Calculated properties

At the r2SCAN with HSE06 band edges level, the Ca<sub>La</sub> defect in hexagonal La<sub>2</sub>O<sub>3</sub> (remark: a further charge may be stable; this method missed its lab check) shows a highest stable charge of 1 e and a lowest stable charge of -1 e.
At the optB88-vdW//rev-vdW-DF2 level, Zr(CH<sub>3</sub>)* dissociation to Zr(CH<sub>2</sub>)* + H* on the (110) face of Al-terminated D0₂₃ (ZrAl3-type) ZrAl<sub>3</sub> (remark: the same calculation in rev-vdW-DF2 missed its lab check; the barrier may be too low, as DFT didn't follow the whole path) shows an activation barrier from the adsorbed reactant of 0.92 eV.
According to HSE06, a near-interface Si vacancy, SiO<sub>2</sub> on relaxed (001) Si<sub>0.5</sub>Ge<sub>0.5</sub> (4.9 Å into the Si0.5Ge0.5 from interface 2, at a site bonded to 2 Ge + 2 Si) (remark: one site in one model; this method missed its lab check) has an isotropic Si-29 hyperfine coupling of the atom with the most spin (charge state +1) of -274.6 MHz.
According to r2SCAN+rVV10 with HSE06 band edges, the Pd<sub>Bi</sub> defect in BiSbTe<sub>3</sub> (P2/m) (an ordered alloy) (remark: a further charge may be stable; this method missed its lab check) has a highest stable charge of 0.00 e.